{"formula": "Nb2Se", "sg": "C2/m", "case": "(100) face, t_film = 6.9 Å", "xc": "DFT-PBEsol", "work function [eV]": 3.87}
{"formula": "WTiSiGe3", "sg": "C2", "case": "(100) face, t_film = 8.4 Å", "xc": "DFT-PBEsol", "work function [eV]": 4.53}
{"formula": "SrInB2O6", "sg": "R-3", "case": "Ge substituting for B, 1 in 8", "xc": "PET-OMat-S (machine-learned potential)", "substitution energy [eV]": 1.46}
{"formula": "Mg3HgZn2S6", "sg": "Cm", "case": "magnesium-site gold (site 2 of 3), on 1 of 9 sublattice sites", "xc": "PBEsol+D3", "remark": "doubtful: it includes the strain energy of another functional's geometry", "substitution energy [eV]": 4.33}
{"formula": "Mg2Pd3Sn", "sg": "P-3m1", "case": "(10-10) surface, 7.8 Å film", "xc": "DFT-HSE06", "remark": "doubtful: it includes the strain energy of another functional's geometry", "surface energy [J/m2]": 1.13}
{"formula": "Nb3VN5", "sg": "Cm", "xc": "PET-MAD-S 1.6 (machine-learned potential)", "bulk modulus [GPa]": 224}
{"formula": "SrMg2Zn2", "sg": "I4/mmm", "case": "neutral missing zinc atom, 25-site supercell, all Δμ = 0 relative to the elemental phases", "xc": "DFT-HSE06", "remark": "doubtful: it includes the strain energy of another functional's geometry", "defect formation energy [eV]": 0.74}
{"formula": "Co8Ga", "sg": "I4/mmm", "case": "(001) surface, 5.2 Å film", "xc": "DFT-HSE06", "remark": "doubtful: the cells may be in different spin or electronic states, so their differences needn't come from the stated change", "net moment [μB/atom]": 1.67}
{"formula": "2H-MoSe2", "sg": "P63/mmc", "case": "Ge substituting for Mo, 1 in 8", "xc": "rVV10", "remark": "doubtful: the moment doesn't fit the electron count, so bands are partly filled on this k-mesh", "net spin moment of the cell [μB]": 1.269, "largest spin moment on one atom [μB]": 0.259}
{"formula": "AgNCO", "sg": "P21/m", "case": "silver-site manganese, on 1 of 8 sublattice sites", "xc": "HSE06+D3(BJ)", "calculated widest gap near the Fermi level [eV]": 2.102, "calculated gap between filled and empty levels [eV]": 1.775, "net spin moment of the cell [μB]": 4, "largest spin moment on one atom [μB]": 3.714}
{"formula": "CuAsSe2", "sg": "Pnma", "xc": "MACE-MPA-0+D3(BJ) (machine-learned potential)", "remark": "without LO-TO splitting", "top optical phonon [cm-1]": 240}
{"formula": "YbCeSe3", "sg": "Cmcm", "case": "(100) face, t_film = 4.0 Å", "xc": "BEEF-vdW", "remark": "4f levels left out", "calculated smallest direct gap [eV]": 0.489}
{"formula": "paratellurite (TeO2)", "case": "tellurium-site chromium, on 1 of 8 sublattice sites", "xc": "r2SCAN+rVV10", "calculated widest gap near the Fermi level [eV]": 1.065, "experimental value": "undoped TeO2 (P41212): optical gap 3.5 eV"}
{"formula": "Co2P2O7", "sg": "P21/c", "case": "(010) face, t_film = 4.8 Å", "xc": "DFT-HSE06", "remark": "not the ground state", "calculated band gap [eV]": 4.20}
{"formula": "Nb8V2Mo", "sg": "C2/m", "case": "(110) face, t_film = 8.7 Å", "xc": "DFT-r2SCAN", "density of states within about 0.2 eV of the Fermi level [states/eV per atom]": 1.173}
{"formula": "AlP", "sg": "P42/mnm", "case": "(001) face, t_film = 11.7 Å", "xc": "PBEsol+D3(BJ)", "electron affinity [eV]": 4.01}
{"formula": "Pd5Cu4", "sg": "I4/mmm", "case": "(101) face, t_film = 13.4 Å", "xc": "DFT-r2SCAN", "surface energy [J/m2]": 1.74}
{"formula": "Ca4Au5Si3", "sg": "Cm", "xc": "r2SCAN+SOC", "density of states within about 0.4 eV of the Fermi level [states/eV per atom]": 0.316}
{"formula": "RbZnI3", "sg": "C2/m", "case": "neutral iodine self-interstitial, 30-atom supercell", "xc": "WC", "net spin moment of the cell [μB]": 1, "largest spin moment on one atom [μB]": 0.277}
{"formula": "Hf4CN", "sg": "I41md", "xc": "DFT-r2SCAN", "volume [Å³/atom]": 15.8}
{"formula": "YAu2Al2", "sg": "I4/mmm", "case": "(100) face, t_film = 6.1 Å", "xc": "DFT-r2SCAN", "surface energy [J/m2]": 1.45}
{"formula": "Y2NiF8", "sg": "C2/m", "xc": "DFT-r2SCAN", "largest spin moment on one atom [μB]": 1.753}
{"formula": "CaPtSn", "sg": "P31m", "case": "tin-site gallium, on 1 of 9 sublattice sites", "xc": "r2SCAN+SOC", "density of states within about 0.4 eV of the Fermi level [states/eV per atom]": 0.435}
{"formula": "LaCrCl5F", "sg": "I4mm", "xc": "DFT-r2SCAN", "remark": "doubtful: the cell and its end members may not have kept one structure", "energy of mixing from LaCrF6 and LaCrCl6 in the Fm-3m structure [meV/atom]": 5.789}